Simulation summary

| compound | space group | system | method | remark | result |
|---|---|---|---|---|---|
| YB4 | P4/mbm | Br substituting for B (site 2 of 3), 3.12% Br | TPSS | - | density of states within about 0.4 eV of the Fermi level 0.160 states/eV per atom |
| CoRu5NbTa3 | No. 8 | - | r2SCAN | - | mean distance from Nb to its 8 nearest neighbours 2.639 Å; mean distance from Ta to its 8 nearest neighbours 2.692 Å |
| TaYbBa2O6 | No. 139 | neutral Ba monovacancy (VBa), 30-atom supercell, referenced to the pure elements | SOGGA | doubtful: it includes the strain energy of another functional's geometry | formation energy 8.85 eV |
| BaP2O4H4 | Ccce | neutral H interstitial, 44-atom cell | HSE06+D3(BJ) | - | calculated widest gap near the Fermi level 3.361 eV; calculated gap between filled and empty levels 2.124 eV; net spin moment of the cell 1 μB; largest spin moment on one atom 0.102 μB |